HfCoSi (#62), Al dopant on a Co site, 12.5% Al doping by r²SCAN → density of electronic states g(E) within roughly 0.4 eV on either side of the Fermi level 0.585 states/eV per atom
CaNi$_{4}$Al$_{8}$ (#12) by r²SCAN → density of electronic states g(E) within roughly 0.4 eV on either side of the Fermi level 0.317 states/eV per atom
Ba$_{2}$Pd$_{5}$B$_{4}$ (#12), N dopant on a B site (9-fold site), site fraction 1/12 by r²SCAN → density of electronic states g(E) within roughly 0.4 eV on either side of the Fermi level 0.248 states/eV per atom
Ca$_{2}$ScMoO$_{6}$ (#12), N dopant on an O site (4-fold site), 8.33% N doping by GGA-PBEsol → density of electronic states g(E) within roughly 0.4 eV on either side of the Fermi level 0.255 states/eV per atom, spin polarization ratio near the Fermi energy 34.37 %, total magnetic moment per cell 0.849 μ_B, largest on-site spin moment 0.408 μ_B
Mn3Fe8Si5 (Pm-3m) by r²SCAN → density of electronic states g(E) within roughly 0.4 eV on either side of the Fermi level 0.531 states/eV per atom, spin polarization ratio near the Fermi energy 90.93 %, largest on-site spin moment 2.953 μ_B
VPdNi$_{4}$ (#216), neutral interstitial N atom, 24-site supercell by HSE → density of electronic states g(E) within roughly 0.4 eV on either side of the Fermi level 0.578 states/eV per atom
Mg3YZn3 (P63/m) by WC → density of electronic states g(E) within roughly 0.4 eV on either side of the Fermi level 0.408 states/eV per atom
FeRu$_{5}$Sn$_{6}$ (#12) by r²SCAN → density of electronic states g(E) within roughly 0.4 eV on either side of the Fermi level 0.609 states/eV per atom, spin polarization ratio near the Fermi energy -30.34 %, largest on-site spin moment 2.898 μ_B
Ta$_{2}$Fe$_{3}$Ni (#166), W dopant on a Ta site, site fraction 1/8 by HLE17 → density of electronic states g(E) within roughly 0.4 eV on either side of the Fermi level 1.143 states/eV per atom, spin polarization ratio near the Fermi energy -10.22 %, total magnetic moment per cell 20.4 μ_B, largest on-site spin moment 2.288 μ_B
Fe$_{15}$GaAl$_{4}$ (#123), Os dopant on a Fe site (site 3 of 6), 3.33% Os doping by r²SCAN → density of electronic states g(E) within roughly 0.4 eV on either side of the Fermi level 0.441 states/eV per atom, spin polarization ratio near the Fermi energy -45.84 %, total magnetic moment per cell 71.61 μ_B, largest on-site spin moment 2.745 μ_B
Hf3Co (Cmcm), neutral Hf vacancy (14-fold site), 24-atom cell by GGA-PBEsol → density of electronic states g(E) within roughly 0.4 eV on either side of the Fermi level 1.141 states/eV per atom
Ba$_{2}$Au (#141), Pt dopant on an Au site, site fraction 1/8 by HISS → density of electronic states g(E) within roughly 0.4 eV on either side of the Fermi level 0.703 states/eV per atom
Sr$_{2}$Zn$_{3}$InGe$_{4}$ (#115), Si dopant on a Ge site (site 3 of 3), 12.5% Si doping by MN15-L (remark: doubtful: the k-mesh, or the interpolation on it, may be too coarse) → density of electronic states g(E) within roughly 0.4 eV on either side of the Fermi level 0.166 states/eV per atom
W$_{3}$Mo$_{5}$ (#99), neutral interstitial H atom, 32-site supercell by GGA-PBEsol → density of electronic states g(E) within roughly 0.4 eV on either side of the Fermi level 0.618 states/eV per atom
PtNiSb$_{4}$ (#10) by BLYP → density of electronic states g(E) within roughly 0.4 eV on either side of the Fermi level 0.367 states/eV per atom
WNi$_{7}$ (#187), Pd dopant on a Ni site (site 3 of 3), site fraction 1/21 by r²SCAN → density of electronic states g(E) within roughly 0.4 eV on either side of the Fermi level 1.214 states/eV per atom
Zr$_{12}$Ni$_{4}$Si$_{11}$Ge (#1) by GGA-PBEsol → density of electronic states g(E) within roughly 0.4 eV on either side of the Fermi level 0.495 states/eV per atom
CaYPt2 (P4/mmm), neutral Pt-on-Y antisite, 32-atom cell by GGA-PBEsol → density of electronic states g(E) within roughly 0.4 eV on either side of the Fermi level 0.393 states/eV per atom
TiCoP (#62) by MS1 → density of electronic states g(E) within roughly 0.4 eV on either side of the Fermi level 0.390 states/eV per atom
Ni$_{6}$BSi$_{2}$ (#157) by r²SCAN → density of electronic states g(E) within roughly 0.4 eV on either side of the Fermi level 0.463 states/eV per atom
RhAl$_{3}$ (#136) by HSE → density of electronic states g(E) within roughly 0.4 eV on either side of the Fermi level 0.155 states/eV per atom
ScRh$_{2}$Pt (#123), Ag dopant on a Rh site, 25% Ag doping by GGA-PBEsol → density of electronic states g(E) within roughly 0.4 eV on either side of the Fermi level 0.799 states/eV per atom
Co$_{4}$Cu$_{3}$NiP$_{4}$ (#121) by r²SCAN → density of electronic states g(E) within roughly 0.4 eV on either side of the Fermi level 0.487 states/eV per atom, mixing enthalpy with respect to P4/nmm CoNiP and P4/nmm CoCuP 3.139 meV per atom
MnFe5Ni6 (P4/mmm), Co substituting for Ni (site 1 of 3), 16.7% Co by GGA-PBEsol (remark: doubtful: it relaxed to a cell whose proportions differ from the given one's by over 8%) → density of electronic states g(E) within roughly 0.4 eV on either side of the Fermi level 1.091 states/eV per atom, spin polarization ratio near the Fermi energy -3.82 %, total magnetic moment per cell 17.45 μ_B, largest on-site spin moment 2.556 μ_B
MoIrCo$_{3}$Ni$_{3}$ (#115) by r²SCAN → density of electronic states g(E) within roughly 0.4 eV on either side of the Fermi level 0.991 states/eV per atom, spin polarization ratio near the Fermi energy -7.50 %, largest on-site spin moment 1.812 μ_B
MgTi$_{2}$C (#194) by LAK → density of electronic states g(E) within roughly 0.4 eV on either side of the Fermi level 0.641 states/eV per atom
Zr$_{3}$GaN (#63) by r²SCAN → density of electronic states g(E) within roughly 0.4 eV on either side of the Fermi level 0.543 states/eV per atom
SrLaRu$_{2}$Si$_{2}$ (#99), neutral La monovacancy, 24-site supercell by GGA-PBEsol → density of electronic states g(E) within roughly 0.4 eV on either side of the Fermi level 0.558 states/eV per atom
Mg14YSn (Amm2), Cd substituting for Mg (site 4 of 7), 1 in 42 by HSE03 → density of electronic states g(E) within roughly 0.4 eV on either side of the Fermi level 0.418 states/eV per atom
TaVN (#156), Mo dopant on a Ta site, site fraction 1/9 by GGA-PBEsol → density of electronic states g(E) within roughly 0.4 eV on either side of the Fermi level 0.525 states/eV per atom
YbNi5 (P6/mmm), Pt substituting for Ni (8-fold site), 1 in 30 by SOGGA (remark: 4f moments left out) → density of electronic states g(E) within roughly 0.4 eV on either side of the Fermi level 1.449 states/eV per atom, spin polarization ratio near the Fermi energy -33.26 %, total magnetic moment per cell 11.55 μ_B, largest on-site spin moment 0.462 μ_B
HfZr2TiN4 (P-6m2) by HSE → density of electronic states g(E) within roughly 0.4 eV on either side of the Fermi level 0.219 states/eV per atom